[r2SCAN] Pb2YbSbO6 (C2/m): m_e* = 18.00 mₑ
[r2SCAN] CaSO4 (P6222): m_h (∥ ab) = 5.4 mₑ, m_h* along c = 3.8 mₑ